compound, space group, theory, vibrational free energy at 50 K [meV atom⁻¹], vibrational free energy at 100 K [meV atom⁻¹], vibrational free energy at 200 K [meV atom⁻¹], vibrational free energy at 298 K [meV atom⁻¹], vibrational free energy at 600 K [meV atom⁻¹], vibrational free energy at 1000 K [meV atom⁻¹]
vacancy-ordered double perovskite PdRb2Cl6, -, r2SCAN+rVV10, 28, 22, -1, -35, -184, -439
NbSr3LiO6, R-3c, r²SCAN, 52, 50, 37, 16, -88, -283